First-principles data

Within r2SCAN+rVV10 on rescaled r2SCAN geometries, interstitial P in CoSi2 (Fm-3m) (P takes a site of Co and pushes that atom out, under 1 bar each of PH3 and H2, if no compound forms) (remark: not checked against measurements) is found to have a log₁₀ c$_{eq}$ (dissolved P atoms per host atom, T = 100 °C) of -11.2, a log₁₀ c$_{eq}$ (dissolved P atoms per host atom, T = 400 °C) of -5.7 and a log₁₀ c$_{eq}$ (dissolved P atoms per host atom, T = 800 °C) of -3.0. Within rev-vdW-DF2, the band of the O-H stretch of OH bonded to Hf (the 2nd highest in wavenumber of 3 such; one mode per cell) at the reacting site before the step Hf-O-H* + GaMe3 → Hf-O-GaMe2* + CH4 (earlier: HfCl4 binds at O-H and loses Cl as HCl, then H2O replaces the grafted group's Cl with OH, releasing HCl (three times)) on hydroxylated α-cristobalite SiO$_{2}$(101) (single silanols, 4.9 OH/nm²) (computational cell 1.6 nm² in area) is found to have an average interatomic distance in the bonds that stretch of 0.969 Å. Within RPBE on rescaled r2SCAN geometries, an unsupported nanowire of diameter 0.43 nm with its axis along [100], made of TaN (Fm$\bar{3}$m, no. 225) (wire stoichiometry Ta$_{3}$N$_{3}$, 6 atoms in the 1D unit cell) (remark: not checked against measurements) is found to have an energy per atom relative to the bulk crystal at 0 K of 1.009 eV/atom and a surface excess energy based on nominal area at 0 K of 1.61 J m⁻². Within HSE06 hybrid DFT, Si on Ga's site next to a vacancy of As in zinc-blende GaAs (F-43m) (charge +1, spin 1/2, about Cs symmetry, nucleus: Ga with 4 As at 2.44 to 2.49 Å, 4.04 Å from the atom with the most spin) (remark: this charge is never the stable one) is found to have a spin density integrated over the atom's Voronoi cell of 0.025 electrons, a l = 0 projected spin population in the atom's PAW sphere of 0.004 electrons, a spin-up minus spin-down p occupation in the atom's PAW sphere of 0.017 electrons and a d-orbital spin population in the atom's PAW sphere of 0.003 electrons. Within DFT (PBEsol), the band of the rock of CH3 bonded to three Ru (the higher in wavenumber of 2 such; one mode per cell) at the reacting site before the step Me* + H* → CH4 (earlier: CH4 dissociates at a bond to H) on pristine Ru(0001) (computational cell 1.0 nm² in area) (remark: such values missed their lab check in r2SCAN+rVV10) is found to have a harmonic wavenumber of 545 cm-1. P trapped at a vacancy in Ni (Fm-3m) (ferromagnetic, P next to 12 Ni, including the vacancy's formation, P taken from P2 gas) was studied in PBEsol on rescaled RPBE geometries (remark: not checked against measurements), where its dissolution energy neglecting zero-point vibrations equals -2.51 eV and its heat of solution with the ZPE correction calculated in RPBE equals -2.50 eV. Within HSE06 hybrid DFT, Si on Ga's site near the interface of SiO2 on the polar faces of GaN (3.3 Å into the GaN from interface 1, the Ga face, (0001), of GaN against SiO2, at a site bonded to 4 N) (remark: one site in one model) is found to have a net magnetic moment (spin only) in charge state 0 of 1 μ_B, a shortest bond length of the Si atom, to N, charge state 0 of 1.771 Å, an IAO-based partial atomic charge on Si at total charge 0 of 1.42 e and a max. Hirshfeld spin per atom (Ga, q = 0) of 0.52 μ_B. Within HISS, an O vacancy with added NH near the interface of amorphous Al2O3 on ZnO(11-20) (0.5 Å into the amorphous Al2O3 from interface 1) (remark: one site in one model; a lower structure may be missing; its depth differs with its charge; not checked against measurements) is found to have a binding energy (positive if bound) relative to a free NH radical, charge +2 before and after of 1.50 eV, a binding energy (positive if bound) relative to a free NH radical, Fermi level at the VBM of ZnO of 1.50 eV and a binding energy (positive if bound) relative to a free NH radical, Fermi level at mid-gap of ZnO of 1.50 eV.